Simulation summary

ordered Mg0.5Zn0.5Se (P-4m2), biaxially strained by -0.5% in the (100) plane / PET-MAD-S 1.6 (machine-learned potential) / ΔE vs. the undeformed cell 0.395 meV atom⁻¹ / average in-plane normal stress (+ tensile, − compressive) -0.512 GPa